Simulation summary

The (100) surface of β-NiAs2 (slab thickness = 7.0 Å) was studied in DFT-LDA, where its surface energy equals 1.7 J/m2.

A neutral Ga vacancy in InAl2GaO6 in R3 (40-atom cell) was studied in r2SCAN meta-GGA, where its mean outward shift of the defect site's first shell of neighbours equals 0.178 Å and its largest shift of a host atom equals 0.275 Å.